[r2SCAN+rVV10//rev-vdW-DF2] cyclo[CCCHCHCH] ring on the Ru/Si termination of CsCl-type RuSi(110) (remark: the same calculation in rev-vdW-DF2 missed its lab check): formation energy relative to CH₄(g) and H₂(g) = 7.32 eV
[r2SCAN] a-InGaZnO₄ at a low density of 5.53 g/cm³, O atom (bonded to 2 In, 1 Ga and 1 Zn; 2.99 Å from the defect) at an O vacancy holding one H (charge -1; as H on metal; the missing O was bonded to 1 In, 1 Ga and 1 Zn; nearest metals Ga at 1.8 Å, Zn at 1.9 Å, In at 2.6 Å, Ga at 2.8 Å and Ga at 3.4 Å) (remark: such values missed their lab check; a learned potential made the glass; metals trap two of the electrons, and in HSE06 such forms are almost never as stable as charge +1): ¹⁷O QCC (C_Q) = -2.10 MHz, electric field gradient asymmetry parameter = 0.28
[transition-state theory on r2SCAN+rVV10] vitreous SiO₂, one Ar atom (remark: a learned potential made the glass; uncertain by an order of magnitude or more): median log10 gas permeability over 5 cells (mol·m⁻¹·s⁻¹·Pa⁻¹, dilute limit, 200 °C) = -26.6, median log10 gas permeability over 5 cells (mol·m⁻¹·s⁻¹·Pa⁻¹, dilute limit, 400 °C) = -22.9, median log10 gas permeability over 5 cells (mol·m⁻¹·s⁻¹·Pa⁻¹, dilute limit, 900 °C) = -19.1
[HSE06 on r2SCAN geometries] SiC (space group F-43m), 30° Shockley partial, Burgers vector 1/6⟨112⟩, line along ⟨110⟩, glide plane (111), core structure: shuffle set, without the glide set's core column, dipole array with cores 14 Å apart (remark: the same calculation in r2SCAN missed its lab check; the cell has little or no gap, so it may not be converged; the structures' cores lie at unlike spacings): core energy relative to the lowest-energy core structure in r2SCAN, average of the C and Si cores = 0.930 eV/Å
[r2SCAN] amorphous indium gallium zinc oxide with an atomic ratio of In:Ga:Zn = 3:1:1, O atom (bonded to 4 In; 2.63 Å from the defect) at interstitial H (charge +1; as a hydroxyl; nearest metals Ga at 2.5 Å, Zn at 2.6 Å, In at 2.7 Å, In at 2.9 Å and In at 3.1 Å) (remark: such values missed their lab check; a learned potential made the glass): ¹⁷O QCC (C_Q) = 1.95 MHz, electric field gradient asymmetry parameter = 0.86
[optB88-vdW//rev-vdW-DF2] SiH2I2 adsorbed on Si-terminated tetragonal MoSi2(112) precovered with 12.1 O per nm², 1.24 nm² cell (remark: the same calculation in rev-vdW-DF2 missed its lab check on clean surfaces; the surface itself rearranges; the layer has a lower arrangement that the search missed; may include a further rebuilding of the surface; it binds differently on the clean surface): coverage-induced change in adsorption energy from the clean surface (positive if weaker) = -0.17 eV
[LAK on r2SCAN geometries] amorphous indium gallium zinc oxide with an atomic ratio of In:Ga:Zn = 2:1:3, O atom (bonded to 2 In and 2 Zn; 3.70 Å from the defect) at interstitial H (charge +1; as a hydroxyl; nearest metals Zn at 2.3 Å, Zn at 2.3 Å, Zn at 2.7 Å, Zn at 2.7 Å and Ga at 2.8 Å) (remark: such values missed their lab check; a learned potential made the glass): ¹⁷O QCC (C_Q) = 1.77 MHz
[transition-state theory on HSE06-D3(BJ)//r2SCAN+rVV10] OH-terminated amorphous HfO₂ (6.7 OH nm⁻²), reaction Ru(tmm)(CO)3 → Ru(tmm)(CO)2* + CO (Ru(tmm)(CO)3 = tricarbonyl(trimethylenemethane)ruthenium) at a full inhibitor layer of bis(dimethylamino)dimethylsilane (bound by SiMe2(NMe2)2 + H* → SiC4H12N* + C2H7N; 1.7 per nm²), 1.19 nm² supercell, gas pressure 10 Pa (remark: not checked against measurements; one patch of a glass that a learned potential made; with estimated vibrations): lg(r_net / s⁻¹) per site, competing pathways excluded, T = 150 °C = -17.7, lg(r_net / s⁻¹) per site, competing pathways excluded, T = 250 °C = -14.4, lg(r_net / s⁻¹) per site, competing pathways excluded, T = 350 °C = -12.2
[PBEsol] otherwise hydrogen-covered silicon (110) face, band of the bend of SiH bonded to Si (one mode per cell) at the reacting site after the step Si2H5* → SiH* + SiH4(g) (at two bonded surface atoms (Si-Si2H5 and Si-H)), 1.3 nm² supercell (remark: not checked against measurements; the product may have lower forms; rough, from few k-points): in-plane IR intensity per cell (x + y) = 23 km/mol
[r2SCAN+rVV10] pristine TiN (100) facet, surface Ti atom (bonded to 5 N, and to I of the adsorbate; 0.1 Å below the adsorbate-free surface's top heavy atom; one of 4 alike) beside intact adsorbed HfI4, 0.86 nm⁻² coverage: smallest bonded Ti–N distance = 2.05 Å, longest Ti-N bond distance = 2.23 Å, d(Ti–I_ads) = 2.98 Å
[DD-RSH-CAM] 2H-WS₂, Ag atom occupying a W lattice site (remark: a lower state may be missing): zero-phonon line for hole capture in charge state -2 = 1.19 eV, Franck–Condon relaxation energy on hole trapping by the -2 charge state = 0.03 eV, free-to-bound emission peak (radiative hole capture, initial q = -2) = 1.16 eV, luminescence band width at 300 K for capture of a hole by the defect with charge -2 = 0.10 eV
[LAK] La2Au (space group Pnma), r2SCAN structure, axes b < a < c: ballistic-limit conductance per cross-sectional area, current crossing the (001) plane = 0.246 ×10¹⁵ S/m², ballistic-limit conductance per cross-sectional area, current crossing the (100) plane = 0.387 ×10¹⁵ S/m², ballistic-limit conductance per cross-sectional area, current crossing the (010) plane = 0.405 ×10¹⁵ S/m², ballistic-limit conductance per cross-sectional area, current crossing the (110) plane = 0.418 ×10¹⁵ S/m², ballistic-limit conductance per cross-sectional area, current crossing the (101) plane = 0.347 ×10¹⁵ S/m², ballistic-limit conductance per cross-sectional area, current crossing the (011) plane = 0.386 ×10¹⁵ S/m²